Relaxed structures from a DFT study of an ordered monolayer of the carboxylic acid C13H23F3O2 (R-COOH → RCOO* + H*, R = 12,12,12-trifluorododecyl, H* on a surface anion) on bare anatase TiO2(101)

They can include metastable forms, forms that only their symmetry keeps from distorting, and reference structures, such as a clean host or a free molecule. Many lattices were held, and may come from another functional. Learned potentials proposed many of the starting structures, and made any amorphous part.

A slab (39 C, 9 F, 69 H, 70 O and 32 Ti atoms), relaxed in rev-vdW-DF2 with the first 24 atoms held:
219
Lattice="-13.2127 5.1237 0 -1.8875 -5.1237 0 0 0 48" pbc="T T F"
O -5.665 -3.598 1
O -1.889 -3.598 1
O -11.327 1.525 1
O -7.552 1.525 1
O -7.552 -1.496 1.66
O -3.777 -1.497 1.66
O -13.214 3.627 1.66
O -9.44 3.627 1.66
Ti -9.439 -2.004 1.879
Ti -5.664 -2.004 1.879
Ti -1.889 -2.004 1.879
Ti -11.326 3.12 1.879
Ti -1.89 -4.779 2.408
O -13.214 -0.04 2.402
O -9.439 -0.041 2.402
O -5.664 -0.041 2.402
O -1.889 -0.04 2.402
Ti -11.327 0.345 2.408
Ti -7.552 0.345 2.408
Ti -3.777 0.345 2.408
O -5.664 -2.953 3.378
O -1.889 -2.953 3.378
O -11.327 2.171 3.378
O -7.552 2.171 3.378
O -11.331 -0.089 4.486
O -7.551 -0.086 4.47
O -3.769 -0.09 4.48
O -13.21 5.034 4.489
Ti -5.657 -3.472 5.331
Ti -1.887 -3.469 5.325
Ti -11.327 1.656 5.321
Ti -7.55 1.653 5.32
O -3.77 -3.057 5.402
O -13.212 2.073 5.4
O -9.443 2.071 5.401
O -5.662 2.066 5.393
O -9.442 -1.554 5.97
O -5.658 -1.555 5.973
O -1.884 -1.555 5.985
O -11.326 3.566 5.996
Ti -11.326 -1.189 6.076
Ti -7.551 -1.193 6.057
Ti -3.775 -1.18 6.068
Ti -13.214 3.937 6.082
O -1.878 -4.489 6.9
O -11.333 0.636 6.894
O -7.56 0.632 6.879
O -3.772 0.627 6.891
O -7.553 -1.582 8.001
O -3.757 -1.578 8.042
O -13.213 3.554 8.063
O -9.432 3.564 8.06
Ti -1.889 -4.884 8.827
Ti -7.548 0.22 8.811
Ti -11.325 0.25 8.813
Ti -3.764 0.215 8.85
O -9.443 0.646 8.931
O -5.665 0.596 8.921
O -1.877 0.613 8.947
O -13.208 0.637 8.957
O -5.654 -3.017 9.484
O -7.55 2.096 9.538
O -1.886 -3.013 9.56
Ti -7.548 -2.653 9.612
Ti -3.777 -2.622 9.65
O -11.323 2.12 9.561
Ti -13.211 2.491 9.677
Ti -9.429 2.486 9.667
O -11.31 -0.781 10.439
O -7.592 -0.846 10.365
O -3.773 -0.826 10.437
O -13.201 4.326 10.444
O -5.571 2.095 11.533
O -3.812 -3.041 11.601
O -13.223 2.14 11.641
O -9.447 2.171 11.621
Ti -7.495 -1.216 12.317
Ti -11.331 -1.098 12.328
Ti -13.244 4.013 12.357
Ti -3.812 -1.181 12.45
O -9.433 -0.8 12.523
O -5.653 -0.814 12.457
O -1.898 -0.778 12.467
O -11.324 4.389 12.46
O -7.534 0.762 12.719
O -1.894 -4.43 13.189
Ti -3.807 -4.002 13.193
O -11.285 0.686 13.184
Ti -9.329 1.048 13.17
Ti -13.207 1.088 13.231
Ti -5.695 1.183 13.221
O -3.813 0.654 13.268
O -7.541 -2.249 13.887
O -3.813 -2.283 13.975
O -13.16 2.915 13.977
O -9.543 2.87 14.001
H -10.126 3.076 14.759
H -12.728 2.916 14.909
O -8.675 0.495 15.035
O -6.402 0.488 15.033
O -1.901 0.373 15.202
O -13.097 0.534 15.169
H -4.135 -2.473 15.405
C -7.536 0.128 15.501
C -12.516 1.085 16.192
O -12.118 2.283 16.21
C -4.045 -4.174 16.285
H -9.353 -1.832 16.27
O -4.272 -2.881 16.367
H -6.826 -1.62 16.417
C -7.51 -0.797 16.692
C -8.865 -1.336 17.129
H -11.879 -0.735 17.093
H -4.247 -0.547 17.19
H -12.485 4.546 17.217
H -1.698 -0.778 17.379
H -9.52 -0.494 17.417
C -12.374 0.201 17.407
H -7.01 -0.253 17.517
C -2.225 0.171 17.561
C -13.74 -0.152 18.013
C -3.663 -0.132 18.028
H -8.743 1.803 17.995
H -6.215 1.955 17.984
H -11.731 0.708 18.146
H -3.577 -4.398 18.35
C -8.733 -2.313 18.298
H -4.161 0.803 18.342
H -14.233 0.771 18.375
H -5.532 -2.081 18.831
C -8.188 2.299 18.817
H -11.184 3.075 18.768
H -3.036 -2.016 18.856
H -13.672 3.07 18.887
H -8.188 -1.824 19.13
H -8.809 3.163 19.123
C -3.622 -1.136 19.183
C -11.727 3.959 19.151
C -4.987 -1.619 19.674
H -9.954 0.341 19.748
H -7.433 0.472 19.703
C -13.075 3.506 19.711
H -5.597 -0.755 20.003
H -12.997 -0.74 19.967
H -3.06 -0.696 20.031
C -8.05 1.342 20.002
H -0.431 -0.739 20.073
H -4.227 -3.469 20.5
H -4.848 1.462 20.514
H -12.387 1.604 20.474
H -1.687 -3.548 20.567
C -9.385 0.845 20.555
C -4.861 -2.621 20.825
H -7.487 1.846 20.812
C -12.954 2.482 20.838
H -9.998 1.713 20.865
C -6.194 -3.165 21.341
H -8.611 -0.978 21.424
C -14.301 2.014 21.389
H -11.125 -1.133 21.502
H -6.837 -2.321 21.659
H -1.665 -2.234 21.747
H -4.313 -2.147 21.663
C -9.229 -0.113 21.736
H -12.351 2.912 21.664
H -5.971 -0.145 22.198
H -13.577 0.131 22.165
H -3.477 0.154 22.206
C -10.557 -0.617 22.302
H -0.977 0.013 22.273
H -8.656 0.391 22.54
C -14.164 0.998 22.522
C -4.147 0.983 22.509
H -11.176 0.247 22.611
C -5.469 0.407 23.015
C -2.287 -4.618 23.079
H -7.881 2.693 23.185
H -5.515 -3.629 23.344
H -6.149 1.238 23.283
H -13.571 1.447 23.342
H -10.405 2.555 23.307
H -2.894 -3.753 23.404
C -10.38 -1.56 23.492
H -12.842 3.792 23.932
H -7.085 -1.73 24.038
H -4.64 -1.353 23.98
H -2.11 -1.519 24.075
C -9.818 3.081 24.083
C -5.304 -0.504 24.233
H -9.801 -1.048 24.284
C -0.229 -0.458 24.253
H -10.411 3.955 24.401
C -6.634 -1.036 24.769
C -1.557 -0.941 24.837
H -7.338 -0.195 24.886
H -14.74 0.037 25.049
H -4.788 0.056 25.035
H -9.116 1.209 24.971
H -2.182 -0.071 25.095
F -11.809 1.234 25.161
C -9.596 2.152 25.28
F -6.469 1.948 25.846
H -13.989 2.409 25.848
F -3.428 -2.954 25.866
H -5.784 -2.596 26.045
C -10.862 1.792 26.004
H -8.937 2.625 26.025
C -1.344 -1.801 26.084
C -6.469 -1.736 26.121
F -11.458 2.886 26.573
C -7.759 -2.255 26.687
C -2.626 -2.233 26.734
H -0.771 -1.249 26.847
F -8.689 -1.267 26.882
H -6.042 -1.046 26.867
F -10.658 0.886 26.999
F -3.384 -1.174 27.161
F -2.422 -3.038 27.816
F -7.591 -2.886 27.883

A slab (39 C, 9 F, 69 H, 70 O and 32 Ti atoms), relaxed in rev-vdW-DF2 with the first 24 atoms held:
219
Lattice="-9.4376 -5.1237 0 5.6626 -5.1237 0 0 0 48" pbc="T T F"
O -3.777 -8.722 1
O -5.665 -3.598 1
O -1.889 -3.598 1
O 1.886 -3.598 1
O -5.664 -6.62 1.66
O -1.889 -6.62 1.66
O 1.886 -6.62 1.66
O -0.002 -1.496 1.66
Ti -3.776 -7.128 1.879
Ti -0.001 -7.128 1.879
Ti -1.889 -2.004 1.879
Ti 1.886 -2.004 1.879
Ti -3.777 -9.903 2.408
O -7.552 -5.164 2.402
O -3.777 -5.164 2.402
O -0.002 -5.164 2.402
O 3.773 -5.164 2.402
Ti -5.665 -4.779 2.408
Ti -1.89 -4.779 2.408
Ti 1.885 -4.779 2.408
O -3.776 -8.077 3.378
O -0.001 -8.077 3.378
O -1.889 -2.953 3.378
O 1.886 -2.953 3.378
O -5.66 -5.214 4.477
O -1.89 -5.217 4.485
O 1.888 -5.213 4.483
O 0 -0.091 4.483
Ti -3.774 -8.595 5.321
Ti -5.66 -3.463 5.313
Ti -1.886 -3.477 5.323
Ti 1.887 -3.483 5.325
O -5.662 -8.175 5.386
O -1.887 -8.18 5.397
O -3.773 -3.055 5.395
O 0 -3.055 5.398
O -7.551 -6.68 5.979
O -3.774 -6.685 5.992
O 0 -6.683 5.979
O -1.885 -1.562 5.991
Ti -5.667 -6.32 6.062
Ti -1.887 -6.317 6.082
Ti 1.892 -6.316 6.088
Ti 0.002 -1.193 6.075
O -3.783 -9.614 6.89
O -5.662 -4.49 6.881
O -1.882 -4.497 6.891
O 1.897 -4.488 6.895
O -5.676 -6.697 8.038
O 1.876 -6.699 8.034
O -1.876 -6.699 8.061
O 0.02 -1.563 8.053
Ti -3.768 -9.995 8.816
Ti -5.658 -4.865 8.789
Ti -1.881 -4.898 8.821
Ti 1.884 -4.907 8.839
O -7.553 -4.477 8.933
O -3.769 -4.518 8.935
O 0.008 -4.478 8.929
O 3.772 -4.478 8.937
O -3.769 -8.12 9.538
O -1.886 -3.01 9.505
O 0.004 -8.152 9.565
Ti -5.669 -7.755 9.647
O 1.884 -3.024 9.611
Ti -1.885 -7.759 9.701
Ti -3.763 -2.647 9.678
Ti -0.002 -2.628 9.665
O 1.882 -5.965 10.4
O -5.695 -5.904 10.39
O -1.825 -5.921 10.438
O -0.017 -0.783 10.423
O -5.56 -8.043 11.616
O -3.727 -3.021 11.604
O -0.122 -2.951 11.623
O -1.92 -8.098 11.664
Ti -5.617 -6.138 12.276
Ti 0.012 -1.089 12.341
Ti 1.88 -6.342 12.378
Ti -1.914 -6.231 12.366
O -7.559 -5.807 12.399
O -3.759 -5.807 12.35
O 0 -5.904 12.534
O 3.771 -5.857 12.495
O 1.88 -4.329 12.696
Ti 3.695 -4.016 13.143
O -5.66 -4.38 13.158
Ti 0.057 -4.022 13.19
O -3.817 -9.574 13.275
Ti -1.906 -9.14 13.304
O -1.845 -4.452 13.303
Ti -3.752 -3.937 13.36
O -5.653 -7.274 13.922
O -1.999 -7.329 14.008
O -3.737 -2.216 13.955
O 0.074 -2.212 13.954
H -5.823 -6.903 14.807
H -2.173 -6.881 14.935
H 0.358 -1.83 14.872
O 3.04 -4.418 15.038
O -7.486 -4.777 15.122
O -3.848 -4.842 15.107
O 0.767 -4.485 15.074
C 1.909 -4.387 15.642
C -3.1 -5.092 16.139
O -2.379 -6.117 16.226
C -8.163 -5.167 16.161
O 0.697 -1.159 16.213
H -0.658 -8.359 16.945
H -5.681 -8.167 16.917
H -3.738 -3.219 16.93
H -3.138 -8.464 17.007
H -1.209 -3.213 16.96
C 1.921 -4.161 17.138
C -2.547 -9.341 17.33
C -3.16 -4.093 17.271
H 1.118 -3.43 17.331
H 1.596 -5.099 17.626
C 3.258 -3.657 17.69
C -6.831 -3.729 17.79
C -1.783 -3.669 17.787
H 3.94 -4.506 17.872
H -6.208 -4.599 18.077
H -3.735 -4.563 18.092
H -1.22 -4.564 18.107
H -3.091 -9.829 18.154
H -4.478 -6.871 18.618
H 0.586 -6.871 18.631
H -2.48 -1.79 18.595
H -7.017 -7.086 18.727
H -1.923 -7.033 18.65
H 0.027 -1.762 18.675
C -1.907 -2.673 18.94
C -6.334 -7.928 18.951
C -1.291 -7.884 18.965
C -5.001 -7.376 19.456
C 0.049 -7.357 19.469
C -0.564 -2.208 19.496
H -1.825 -8.378 19.801
H -4.342 -8.214 19.755
H 2.612 -3.385 19.755
H -4.974 -3.081 19.786
H -2.509 -3.124 19.754
H 0.012 -3.085 19.852
H -5.781 -5.547 20.309
H -0.714 -5.511 20.3
H 4.369 -5.451 20.277
H -3.249 -5.395 20.309
H 1.814 -5.387 20.338
H -8.207 -5.394 20.39
C -5.144 -6.398 20.622
C -0.093 -6.369 20.626
C -0.71 -1.199 20.635
C -3.809 -5.867 21.141
C 1.242 -5.854 21.162
C 0.623 -0.714 21.203
H -5.689 -6.888 21.453
H -0.656 -6.848 21.451
H -3.181 -6.715 21.477
H 1.855 -6.711 21.502
H -1.313 -1.645 21.451
H 1.205 -1.583 21.567
H -4.562 -3.999 21.934
H -3.883 -9.071 21.958
H 0.497 -3.983 21.955
H -7.022 -3.907 22.14
H -2.033 -3.908 22.059
H 3.029 -3.921 22.1
C -3.315 -9.946 22.333
C -3.966 -4.865 22.285
C 1.082 -4.855 22.308
C -2.642 -4.367 22.862
C 2.406 -4.37 22.898
C -7.657 -4.346 22.935
H -4.56 -5.328 23.097
H 0.479 -5.315 23.113
H -0.163 -0.139 23.134
H -2.054 -5.233 23.226
H -7.094 -5.219 23.319
H 2.98 -5.241 23.271
H -3.38 -2.481 23.629
H 1.68 -2.472 23.649
H -2.719 -7.565 23.669
H -0.892 -2.402 23.914
H -5.276 -7.536 23.96
H -0.239 -7.506 23.985
C -2.835 -3.369 24.004
C 2.212 -3.364 24.033
C -2.19 -8.456 24.061
C -5.92 -8.052 24.696
C -0.883 -8.017 24.723
C -1.526 -2.923 24.655
H -2.854 -8.889 24.829
H -3.484 -3.82 24.774
H 1.55 -3.804 24.798
H -0.954 -3.808 24.987
H 4.08 -3.817 25.035
H -5.986 -3.781 25.067
H 3.313 -6.234 25.548
H -6.747 -6.236 25.582
H -1.709 -6.196 25.599
F -4.123 -5.95 25.725
F 0.91 -5.904 25.748
F 0.279 -0.83 25.69
C -6.189 -7.135 25.89
C -1.152 -7.093 25.913
C -1.791 -2.009 25.853
C -0.548 -1.537 26.546
C -4.946 -6.659 26.582
C 0.089 -6.615 26.604
H -2.403 -2.525 26.609
H 2.636 -2.525 26.647
H -1.767 -7.603 26.671
F 0.205 -2.569 27.04
F -4.19 -7.69 27.076
F 0.849 -7.644 27.096
F -5.216 -5.826 27.626
F -0.182 -5.783 27.649
F -0.818 -0.704 27.59

A slab (39 C, 9 F, 69 H, 70 O and 32 Ti atoms), relaxed in rev-vdW-DF2 with the first 24 atoms held:
219
Lattice="-9.4376 -5.1237 0 5.6626 -5.1237 0 0 0 48" pbc="T T F"
O -3.777 -8.722 1
O -5.665 -3.598 1
O -1.889 -3.598 1
O 1.886 -3.598 1
O -5.664 -6.62 1.66
O -1.889 -6.62 1.66
O 1.886 -6.62 1.66
O -0.002 -1.496 1.66
Ti -3.776 -7.128 1.879
Ti -0.001 -7.128 1.879
Ti -1.889 -2.004 1.879
Ti 1.886 -2.004 1.879
Ti -3.777 -9.903 2.408
O -7.552 -5.164 2.402
O -3.777 -5.164 2.402
O -0.002 -5.164 2.402
O 3.773 -5.164 2.402
Ti -5.665 -4.779 2.408
Ti -1.89 -4.779 2.408
Ti 1.885 -4.779 2.408
O -3.776 -8.077 3.378
O -0.001 -8.077 3.378
O -1.889 -2.953 3.378
O 1.886 -2.953 3.378
O -5.663 -5.209 4.469
O -1.888 -5.216 4.489
O 1.887 -5.219 4.482
O -0.004 -0.093 4.482
Ti -3.775 -8.602 5.321
Ti -5.661 -3.453 5.329
Ti -1.888 -3.482 5.322
Ti 1.886 -3.481 5.33
O -5.663 -8.182 5.394
O -1.89 -8.176 5.396
O -3.773 -3.057 5.397
O -0.003 -3.06 5.396
O -7.552 -6.685 5.975
O -3.777 -6.681 5.979
O -0.001 -6.686 5.989
Ti -5.666 -6.303 6.028
O -1.888 -1.559 5.988
Ti -1.895 -6.321 6.091
Ti 1.894 -6.311 6.075
Ti -0.001 -1.197 6.074
O -3.762 -9.624 6.889
O -5.667 -4.49 6.884
O -1.883 -4.495 6.9
O 1.879 -4.502 6.892
O -5.666 -6.69 8
O 1.884 -6.713 8.047
O -0.004 -1.588 8.047
O -1.888 -6.706 8.058
Ti -3.775 -10.039 8.815
Ti -5.658 -4.87 8.829
Ti -1.887 -4.911 8.82
Ti 1.884 -4.922 8.85
O -3.77 -4.505 8.935
O -0.003 -4.511 8.949
O 3.775 -4.513 8.906
O -7.552 -4.511 8.951
O -3.777 -8.145 9.508
Ti -5.666 -7.747 9.535
O 1.886 -3.025 9.516
O -0.005 -8.155 9.563
O -1.884 -3.029 9.567
Ti -1.903 -7.787 9.703
Ti 0.003 -2.657 9.678
Ti -3.764 -2.635 9.67
O -5.656 -5.96 10.394
O -1.863 -5.953 10.436
O 1.893 -5.954 10.431
O -0.004 -0.824 10.425
O -5.661 -8.156 11.493
O -1.953 -8.145 11.65
O -3.789 -3.043 11.605
O 0.033 -3.021 11.637
Ti -1.897 -6.255 12.349
Ti 0.005 -1.172 12.347
Ti 1.904 -6.331 12.438
Ti -5.642 -6.25 12.365
O -7.552 -5.86 12.423
O -3.773 -5.921 12.443
O 3.792 -5.922 12.433
O 0.018 -5.883 12.486
Ti 3.779 -3.956 13.007
O -1.884 -4.434 13.144
O -5.663 -4.453 13.182
O 1.946 -4.462 13.223
O -3.807 -9.607 13.273
Ti -1.898 -9.18 13.299
Ti -3.758 -3.954 13.261
Ti 0.031 -4.049 13.295
O -5.643 -7.431 13.885
O -1.845 -7.353 13.994
O -3.757 -2.268 13.962
O 0.054 -2.249 13.982
H -1.31 -7.05 14.85
H 0.279 -1.769 14.927
H -4.97 -6.908 15.109
O 0.049 -4.714 15.144
O -3.719 -4.777 15.178
O -7.545 -4.748 15.167
C 0.281 -5.71 15.937
O -4.514 -6.716 16.031
O -0.469 -6.719 16.005
C -3.813 -5.61 16.101
O 0.473 -1.095 16.124
C -8.241 -5.185 16.166
H 2.291 -6.191 16.273
H 2.446 -3.731 16.374
C 1.499 -5.643 16.822
H -1.78 -3.827 16.779
C 1.979 -4.249 17.231
H -2.965 -8.539 17.251
H -6.148 -3.669 17.279
H -2.341 -6.244 17.435
C -3.095 -5.434 17.406
C -2.515 -9.529 17.458
H 1.116 -3.625 17.523
C -2.42 -4.088 17.639
H 1.278 -6.252 17.715
H -3.186 -3.296 17.709
C -6.761 -4.213 18.018
H 3.837 -4.957 18.097
H -5.43 -7.599 18.196
H -3.816 -5.665 18.209
H -6.294 -5.202 18.18
H -8.819 -4.917 18.192
C 2.958 -4.354 18.402
H -0.396 -2.368 18.555
H -0.779 -4.882 18.804
C -1.596 -4.14 18.928
C -6.014 -8.136 18.965
H 0.814 -7.661 19.144
H -1.699 -7.618 19.187
H 2.469 -4.928 19.216
H 2.538 -2.382 19.181
C -1.138 -8.561 19.337
C -1.005 -2.803 19.371
H -1.826 -2.086 19.556
H -2.23 -4.533 19.749
C -5.421 -3.103 19.903
H -4.31 -8.941 20.034
H -4.081 -6.444 20.094
H -7.376 -4.014 20.089
H -4.852 -4.035 20.083
C -5.185 -8.296 20.241
H 0.678 -3.645 20.446
H 1.01 -1.139 20.431
C -0.164 -2.95 20.641
C -4.704 -6.975 20.839
H 2.055 -6.361 20.945
H -0.445 -6.51 21.029
H -5.574 -6.318 21.035
H 3.65 -3.716 20.997
C 0.18 -7.411 21.195
C 0.379 -1.634 21.196
H -0.781 -3.437 21.424
H -0.465 -0.945 21.39
C 1.553 -6.982 21.713
H -3.47 -2.753 21.848
H -3.032 -7.814 21.924
H -2.752 -5.315 21.933
H -0.339 -8.001 21.976
C -3.891 -7.145 22.122
H 2.051 -2.484 22.281
H -7.142 -5.092 22.385
C 1.182 -1.826 22.483
C -3.377 -5.823 22.694
H 3.346 -5.114 22.836
H -4.509 -7.661 22.883
H 0.848 -5.309 22.89
H -4.234 -5.146 22.887
C 1.483 -6.207 23.028
C -7.771 -5.644 23.112
H 0.557 -2.367 23.218
H -8.644 -4.992 23.316
C 2.849 -5.781 23.568
H -2.162 -1.549 23.664
H 0.975 -6.831 23.788
H -1.708 -6.671 23.776
H -1.412 -4.179 23.818
C -2.568 -6.003 23.978
H -6.105 -6.495 24.201
H -5.892 -3.985 24.345
C -6.986 -5.856 24.407
C -2.055 -4.684 24.561
H -3.186 -6.525 24.731
H 2.094 -4.193 24.828
H -2.903 -4.005 24.761
H -4.886 -8.998 24.856
C 2.748 -5.08 24.922
H -7.612 -6.415 25.125
C -6.528 -4.548 25.053
H -1.743 -9.037 25.268
H 4.792 -5.514 25.495
C 4.099 -4.654 25.495
H 2.254 -5.759 25.64
F 0.046 -2.923 25.576
H -0.393 -5.567 25.664
C -1.261 -4.913 25.851
H -4.843 -5.398 26.153
F -4.581 -2.722 26.199
C -5.751 -4.803 26.346
C -0.729 -3.646 26.465
H -1.878 -5.408 26.619
F -3.652 -7.73 26.806
C 3.946 -4.129 26.925
F -1.717 -2.795 26.876
C -5.313 -3.54 27.04
H 3.237 -3.285 26.966
H -6.366 -5.364 27.069
F -3.24 -9.762 27.547
C -4.197 -8.777 27.524
F -0.699 -7.907 27.479
F 0.066 -3.891 27.548
H 3.554 -4.92 27.587
F -4.52 -3.794 28.12
F -4.342 -8.333 28.803

A slab (26 C, 6 F, 46 H, 52 O and 24 Ti atoms), relaxed in rev-vdW-DF2 with the first 18 atoms held:
154
Lattice="-9.4376 5.1237 0 -1.8875 -5.1237 0 0 0 48" pbc="T T F"
O -1.889 -3.598 1
O -7.552 1.525 1
O -3.777 1.525 1
O -7.552 -1.496 1.66
O -3.777 -1.496 1.66
O -9.44 3.627 1.66
Ti -5.664 -2.004 1.879
Ti -1.889 -2.004 1.879
Ti -7.551 3.12 1.879
Ti -1.89 -4.779 2.408
O -9.439 -0.04 2.402
O -5.664 -0.04 2.402
O -1.889 -0.04 2.402
Ti -7.552 0.345 2.408
Ti -3.777 0.345 2.408
O -5.664 -2.953 3.378
O -1.889 -2.953 3.378
O -7.552 2.171 3.378
O -7.555 -0.091 4.485
O -3.774 -0.089 4.474
O -9.436 5.032 4.489
Ti -1.884 -3.48 5.327
Ti -3.775 1.65 5.322
Ti -7.553 1.656 5.319
O -3.774 -3.059 5.394
O -9.437 2.072 5.396
O -5.667 2.069 5.397
O -5.667 -1.559 5.977
O -1.885 -1.559 5.99
O -7.55 3.562 5.996
Ti -7.551 -1.193 6.072
Ti -3.775 -1.195 6.062
Ti -9.44 3.934 6.091
O -1.873 -4.494 6.898
O -7.56 0.634 6.89
O -3.785 0.63 6.882
O -3.787 -1.583 8.014
O -7.546 -1.564 8.057
O -9.429 3.548 8.065
Ti -1.884 -4.907 8.837
Ti -3.778 0.223 8.817
Ti -7.556 0.255 8.807
O -5.667 0.65 8.926
O -1.891 0.614 8.908
O -9.434 0.618 8.973
O -1.879 -3.018 9.52
O -7.556 2.119 9.548
O -5.668 -3.033 9.574
Ti -3.774 -2.651 9.624
Ti -9.444 2.487 9.707
Ti -5.661 2.489 9.661
O -7.521 -0.78 10.43
O -3.799 -0.841 10.373
O -9.464 4.318 10.449
O -3.689 -3.022 11.552
O -5.744 2.178 11.626
O -9.436 2.132 11.66
Ti -3.743 -1.205 12.324
Ti -7.576 -1.079 12.315
O -9.454 -0.696 12.427
Ti -9.49 4.01 12.405
O -5.666 -0.775 12.487
O -1.889 -0.806 12.484
O -3.767 0.771 12.723
Ti -3.817 -3.928 13.242
O -7.525 0.657 13.246
Ti -5.567 1.063 13.161
O -1.931 -4.443 13.28
Ti -9.428 1.086 13.267
O -3.81 -2.235 13.901
O -9.414 2.911 13.997
O -5.739 2.889 13.964
H -7.551 -1.922 14.883
O -4.93 0.553 15.02
H -9.597 2.908 15.038
O -2.662 0.462 15.058
O -9.425 0.525 15.204
C -3.81 0.126 15.496
H -5.55 -1.99 15.997
C -9.628 1.151 16.321
O -9.789 2.403 16.397
H -3.125 -1.605 16.493
C -3.881 -0.821 16.67
C -5.271 -1.413 16.898
H -6.007 -0.594 16.994
H -0.396 -0.374 17.14
H -9.217 -0.663 17.369
H -5.245 1.736 17.537
H -3.538 -0.261 17.561
C -9.705 0.306 17.567
H -4.652 -3.167 18.009
C -11.166 0.059 17.989
C -5.344 -2.31 18.133
H -2.205 -4.098 18.234
H -9.164 0.822 18.379
C -4.872 2.305 18.412
H -7.44 -1.951 18.519
H -1.793 -1.804 18.659
H -8.77 3.322 18.948
H -4.979 -1.752 19.017
H -6.743 0.342 19.094
C -9.355 4.232 19.184
C -1.343 -1.31 19.54
H -4.279 0.576 19.575
H -1.957 -0.41 19.743
C -4.967 1.439 19.668
C -6.378 0.927 19.96
H -7.069 1.788 20.058
H -8.869 4.698 20.065
H -3.247 -3.255 20.197
H -10.205 1.99 20.55
H -4.601 2.019 20.537
C -1.41 -2.251 20.744
H -8.222 -1.061 20.687
C -2.825 -2.726 21.073
H -5.753 -0.786 21.126
H -3.479 -1.846 21.237
C -6.452 0.069 21.223
C -7.853 -0.457 21.538
H -0.973 -1.751 21.631
H -8.554 0.395 21.637
H -2.8 0.399 21.765
H -2.214 -4.504 22.144
H -6.082 0.66 22.085
C -2.889 -3.638 22.297
H -7.797 2.697 22.372
C -2.407 0.979 22.621
H -4.977 -3.282 22.746
H -7.2 -2.153 22.714
C -7.889 -1.292 22.818
H -2.483 -3.1 23.176
C -7.397 3.329 23.185
H -8.081 4.189 23.288
H -4.215 -1.065 23.481
H -7.491 -0.691 23.657
H -1.767 -0.743 23.767
C -2.443 0.123 23.886
F -9.43 1.407 23.988
C -3.844 -0.367 24.252
H -4.539 0.49 24.27
H -6.771 1.62 24.398
C -7.378 2.535 24.495
H -2.034 0.711 24.729
C -8.746 2.11 24.956
F -5.782 -2.407 25.188
H -6.937 3.133 25.311
F -9.545 3.179 25.281
H -3.201 -1.94 25.628
C -3.854 -1.051 25.622
C -5.222 -1.497 26.061
F -6.113 -0.458 26.144
F -8.699 1.305 26.057
H -3.481 -0.364 26.399
F -5.203 -2.102 27.285
